formula & case & method & remark & result \\
\hline
[Fe(HCO$_3$)(OH)(H$_2$O)$_4$]⁺(aq) & octahedral, sextet, ligand bound by 1 O, protonated at O; ligand, in any protonation state: carbonate & B3LYP-D4/C-PCM with 12 explicit outer waters & - & mean bond length from Fe to the ligand's O 1.998 Å; mean bond length from Fe to hydroxide 1.902 Å; mean bond length from Fe to water 2.107 Å; number of hydrogen bonds donated to the outer waters 8; number of hydrogen bonds accepted from the outer waters 5 \\
freestanding (100)-oriented antipolar Pbca ZrO$_2$ thin film with a thickness of 6 cation layers & 1 adsorbed HCl per face per 27 Å² surface unit cell, indices based on a 10.1 × 5.3 × 5.1 Å unit cell & r²SCAN+rVV10 & not checked against measurements; sensitive to the arrangement of H; the k-mesh can miss a band edge & electron affinity (from the bulk band edge, mean of both faces) 4.05 eV \\
short-circuited Mo(110)/Hf$_{0.5}$Zr$_{0.5}$O$_2$(001)/Mo(110) capacitor with a polar Pca2_1 film & 8 cation planes thick, ordered alloy, bcc Mo strained to fit the film, abrupt single-domain model, polarization counted from cubic fluorite, with 1/2 O removed for each outermost cation at its top interface, polarized away from the top interface & LDA on r²SCAN+rVV10 geometries & not checked against measurements; includes any change in the interface's reconstruction & energy change from the stoichiometric interface (relative to O2 at 0 K, uncorrected) 4.67 eV per O removed \\
SiH$_4$ on the bare 4H-SiC(11-20) surface & adsorbed as the whole molecule, 0.93 per square nanometre & RPA+rSE@PBEsol//r²SCAN+rVV10 & not checked against measurements; at best metastable, as a reacted form is lower in r2SCAN+rVV10 & adsorption energy (negative if bound) -0.54 eV \\
the reaction N2H4* + F* → NH2NH* + HF* on Mo(110) & - & RPBE//rev-vdW-DF2 & a lower minimum lies just before the saddle & activation barrier from the separately adsorbed reactants 0.80 eV \\
gaseous dichloro(methyl)aluminium (AlMeCl2) & Cl atom (bonded to Al; one of 2 alike), isolated-molecule calculation & HSE06 ΔSCF on r²SCAN+rVV10 geometries & its lab check passed, but lacked some of these elements & core-level Cl 2p3/2 binding energy (from the vacuum level, calibrated to one measured line) 205.88 eV; core-level Cl 2p3/2 binding-energy shift (relative to Cl bonded to H in gaseous HCl) -1.51 eV \\
Te diffusion along the Σ9 (221)[1-10] STGB in fcc Ag & - & RPBE & the same calculation in r2SCAN missed its lab check & migration barrier of the pair of substitutional Te and a vacancy on Ag sites (along [1-10]) 0.33 eV; migration barrier of the pair of substitutional Te and a vacancy on Ag sites (along [11-4]) 0.40 eV \\
pristine Ru(0001) & adsorbed product of the step OMe* → O* + CH3* (earlier: OMe is adsorbed alone), adsorption density 0.99 nm⁻² & r²SCAN on r²SCAN+rVV10 geometries & the product may have lower forms & work function with the adsorbate 4.73 eV \\